We ran r²SCAN on r²SCAN+rVV10 geometries on a V atom (in Cl3V; bonded to 3 Cl, and to 2 O of the surface) of the adsorbed product of the step O-H* + VCl4 → O-VCl3* + HCl on silanol-terminated SiO2 (α-cristobalite, (101) face) with 4.9 single ≡Si–OH sites per nm² (coverage 0.61 per nm²) (remark: the product may have lower forms; less sure, as electrons probably drifted into a level that the hole pulls down) and found that its Bader charge of V (with the core hole, counting its charge) is 1.70 e, its local spin moment of V (with the core hole) is 1.30 μB and its adsorbate's gain of Bader electrons with the core hole (which overstates the charge transfer) is 0.46. When interstitial vanadium in TiSi (titanium monosilicide) (No. 62) is calculated with DFT-r2SCAN, the Bader charge of V is 0.14 e, the magnetic moment of V is 0 μB, the relaxation volume is 18.8 Å³, the shortest V-Ti distance is 1.87 Å and the shortest V-Si distance is 2.21 Å. We ran DFT-r2SCAN on interstitial V in TiN (Fm-3m) and found that its Bader charge of V is 0.94 e, its magnetic moment of V is 0 μB, its relaxation volume is 19.4 Å³, its shortest V-N distance is 1.88 Å and its shortest V-Ti distance is 1.94 Å. We ran DFT-r2SCAN on V on Sc's site in ScAl (Pm-3m) and found that its Bader charge of V is 0.16 e, its magnetic moment of V is 2.49 μB, its relaxation volume is -6.2 Å³, its shortest V-Al distance is 2.75 Å and its shortest V-Sc distance is 3.39 Å. We ran DFT-r2SCAN on a single interstitial V atom in a-Ti42Si8N50 (relaxed from the largest voids, mean over sites) (remark: a learned potential made the glass) and found that its Bader charge of V (at the easiest hop's saddle) is 1.22 e, its Bader volume of V (at the easiest hop's saddle) is 11.7 Å³, its magnetic moment of V (at the easiest hop's saddle) is 1.90 μB and its distance from V to its nearest atom (at the easiest hop's saddle) is 2.00 Å. We ran r²SCAN+rVV10 on single V atom on unsupported 1H-phase WSe2 monolayer with one substitutional O at an upper-face Se site (where it lands from above) and found that its Bader charge of V is 0.79 e, its Hirshfeld moment of V is 3.58 μB, its net spin moment is 5 μB, its shortest V-O distance is 2.00 Å, its shortest V-Se distance is 2.62 Å and its shortest V-W distance is 2.92 Å.